We ran HSE06 + spin-orbit coupling on positive charge carriers (holes) in MgCdZn2S4 (I-42m) and found that its S at carrier concentration 1e+18 cm⁻³ and T = 900 K is 766 μV/K, its S at carrier concentration 1e+19 cm⁻³ and T = 900 K is 568 μV/K, its S at carrier concentration 1e+20 cm⁻³ and T = 900 K is 371 μV/K and its S at carrier concentration 1e+21 cm⁻³ and T = 900 K is 185 μV/K. We ran r2SCAN + spin-orbit coupling on electrons in MgCdZn2Te4 (I-42m) and found that its S at carrier concentration 1e+18 cm⁻³ and T = 900 K is -413 μV/K, its S at carrier concentration 1e+19 cm⁻³ and T = 900 K is -232 μV/K and its S at carrier concentration 1e+20 cm⁻³ and T = 900 K is -130 μV/K. We ran r2SCAN+rVV10 on alpha-Bi2O2(SeO3) (Aem2) and found that its lattice vibrational free energy at 50 K is 54 meV atom⁻¹, its lattice vibrational free energy at 100 K is 50 meV atom⁻¹, its lattice vibrational free energy at 200 K is 34 meV atom⁻¹, its lattice vibrational free energy at 298 K is 10 meV atom⁻¹, its lattice vibrational free energy at 600 K is -103 meV atom⁻¹ and its lattice vibrational free energy at 1000 K is -310 meV atom⁻¹. When TbCuB5O10 (Ibam) (at a temperature of 600 K) is calculated with r²SCAN, the phonon frequency below which 50% of the heat is carried for a grain size of 100 nm is 126 cm⁻¹ and the phonon frequency below which 90% of the heat is carried for a grain size of 100 nm is 734 cm⁻¹. When Pb2MgWO6 (Pnma) is calculated with r²SCAN, the average phonon frequency of the Pb atoms is 73 cm⁻¹, the average phonon frequency of the Mg atoms is 305 cm⁻¹, the average phonon frequency of the W atoms is 185 cm⁻¹ and the average phonon frequency of the O atoms is 402 cm⁻¹. We ran HSE06 + spin-orbit coupling on holes in Na3PaF8 (I4/mmm) and found that its S at carrier concentration 1e+18 cm⁻³ and T = 900 K is 894 μV/K, its S at carrier concentration 1e+19 cm⁻³ and T = 900 K is 696 μV/K, its S at carrier concentration 1e+20 cm⁻³ and T = 900 K is 498 μV/K and its S at carrier concentration 1e+21 cm⁻³ and T = 900 K is 302 μV/K. When CuIn4AlSe8 (P-42m) is calculated with r2SCAN+rVV10 and r2SCAN (remark: signs depend on the cell's orientation), the piezoelectric coefficient d14 is -10.0 pC/N and the piezoelectric coefficient d36 is -7.6 pC/N. We ran r2SCAN+U on MnFeTi(PO4)3 (R3c) and found that its root mean square atomic displacement (P, ∥ c, 298 K) is 0.073 Å, its root mean square atomic displacement (P, ⊥ c, 298 K) is 0.063 Å, its root mean square atomic displacement (O, ∥ c, 298 K) is 0.097 Å and its root mean square atomic displacement (O, ⊥ c, 298 K) is 0.099 Å. We ran r2SCAN + spin-orbit coupling on electron carriers in Zn4TeSe3 (R3m) and found that its maximum S²σ/τ at 300 K is 1.4 ×10¹⁰ W/(m K² s), its maximum S²σ/τ at 600 K is 3.8 ×10¹⁰ W/(m K² s) and its maximum S²σ/τ at 900 K is 6.9 ×10¹⁰ W/(m K² s). When 2H-AgInO2 (P63/mmc) is calculated with r²SCAN, the static dielectric constant ε_0 is 8. We ran r²SCAN on Na5SnP3 (P21/c) and found that its Na RMS displacement per axis at 0 K is 0.076 Å, its Sn RMS displacement per axis at 0 K is 0.039 Å and its P RMS displacement per axis at 0 K is 0.057 Å. When Ca2CrSbO6 (P21/c) is calculated with r2SCAN+U, the average phonon frequency of the Ca atoms is 221 cm⁻¹, the average phonon frequency of the Cr atoms is 309 cm⁻¹, the average phonon frequency of the Sb atoms is 250 cm⁻¹ and the average phonon frequency of the O atoms is 436 cm⁻¹.